orthorhombic Pca2_1 ZrO₂:Ce with Ce on 6.25% of cation sites and the dopants put into adjacent cation planes in turn, the planes normal to the polar phase's c axis, stress-free, Zr30Ce2O64 cell / DFT-HSE06 / average low-frequency dielectric constant at constant strain 26.3 / static dielectric constant along the long a axis at fixed strain 21.8 / static dielectric tensor component ε22 at constant strain 27.9 / εc at fixed strain (static, polar axis) 29.2
amorphous SiOCN with 11% H (modelled as Si40O40N18C10H14), one Xe atom / PBE0-D3(BJ) on r2SCAN+rVV10 geometries (remark: not checked against measurements; the glass is a bond-switching model) / energy of solution at the energetically preferred site (w.r.t. the free gas, negative means bound, median of 5 model cells) -0.45 eV